First-principles data

Q: What does r²SCAN give for a Ga atom (bonded to 4 O; 1.82 Å from the defect) at an O vacancy (charge +2; the missing O was bonded to 2 Ga and 2 Zn; nearest metals Ga at 1.8 Å, Ga at 2.0 Å, Zn at 2.1 Å, Zn at 2.6 Å and Zn at 3.4 Å) in Ga-Zn-O in the amorphous phase (Ga:Zn at. ratio 1:1) (remark: not checked against measurements; a learned potential made the glass; without the cell's charged background, about 0.2 eV higher per unit of positive charge; with the core hole its sign may differ)?
A: The Ga 1s XPS binding energy shift (initial-state approximation) referenced to the mean of all Ga sites in the defect-free film is 0.15 eV and the ΔE<sub>B</sub>(Ga 1s, initial state) with respect to the same site in the defect-free cell is 0.19 eV.